- Al1 B3 O6 in P63/m: PBE0 average volume per atom 10.7 Å³/atom
- H2 I4 Zn3 in C2/c: HSE06 average volume per atom 33.1 Å³/atom
- Cd1 Ge1 Rb2 S4(100) in Pca21: r²SCAN+rVV10 (remark: perhaps lowered by a distortion) surface energy 0.46 J/m²
- Mo3 O8 Ta1 Zn1 in P21: r²SCAN+U shear modulus G 53 GPa, Young's modulus 141 GPa
- Rb2Te2 in Pbam: r²SCAN+rVV10 formation enthalpy -1.03 eV/atom
- O4 Pt1 V1 in C2/m: r²SCAN+U bulk modulus B_0 130 GPa
- CsCl3 in R-3m: the Bethe-Salpeter equation (on r²SCAN's bands) S_1 exciton binding energy (BSE) 2.614 eV, ΔE_ST 634.8 meV, oscillator strength f of the lowest-energy bright exciton, maximized over light polarization 12.9 per nm³, total oscillator strength of the first bright excitonic transition 4.30 per nm³, energy of the first non-dark singlet exciton relative to the lowest singlet 1763 meV, energy of the first bright exciton relative to the lowest singlet exciton 1763 meV
- La1 O4 V1 in P21/c: r²SCAN+U formation enthalpy -3.21 eV/atom
- LN-type ZnSnO3, temperature: 300, bands: hse06, carriers: electrons, doping: 19: derived from HSE06 and from r²SCAN's bands fitted to HSE06's (with spin-orbit coupling) calculated E_g (with SOC) 3.19 eV; vs experiment: band gap 3.4 eV
- KHg in Pm-3m: r²SCAN+rVV10 smallest principal plasma frequency ħω_p 5.31 eV, intermediate principal plasma energy normalized to the largest 1, solar absorptivity of a planar surface 23 %, visible light transmittance of a film 10 nm thick 91 %
- Ge3 Mg1 O6 in P312, temperature: 300: r2SCAN phonon thermal conductivity along the c axis at room temperature from r2SCAN Boltzmann transport calculations 22.61 W/(m·K), r2SCAN isotope effect P = (κ_pure − κ_nat)/κ_nat on the lattice thermal conductivity at room temperature 3.5 %
- Ba1 Cs1 Cu1 O2 in Pnma: r²SCAN+U bulk modulus B_0 47 GPa